Calculated properties

We ran MACE-MPA-0 (machine-learned potential) on RuCoNiGe6 (P3m1, trigonal) and found that its stiffness matrix element C44 is 33.90 GPa. When LaTiO2S (P4/mmm, tetragonal) is calculated with SevenNet-0 (machine-learned potential), the stiffness matrix element C44 is 25.28 GPa, the νH is 0.332, the longitudinal sound velocity vl (polycrystalline) is 6.276 km/s, the shear sound speed (polycrystalline) is 3.144 km/s and the θD^el is 423.4 K.